Task: estimate the mBJ result for KBaSnBiO6 (F-43m, #216) (at 12 GPa) (remark: doubtful: the gap is so narrow that the bands may be inverted).
Answer: electron effective mass m* 0.14 m0